DFT results

Ta3Mo in P4/mmm, #123
functional: r2SCAN+D3(BJ)-ATM+SOC
density of states N(E) averaged over approximately EF ± 0.4 eV: 1.073 states/eV per atom